antiperovskite Mn3ZnN (Pm-3m) / r²SCAN / max. atomic moment: 3.02 Bohr magnetons / volume magnetization μ0M: 0.00 T / absolute value of the spin polarization at EF: 0.0 % / energy gain of the FM state over the most stable alternative spin configuration: -23 meV per magnetic atom; vs experimental value: ordered moment 1 μB (cubic, for Mn, 4.2 K, Mn II site)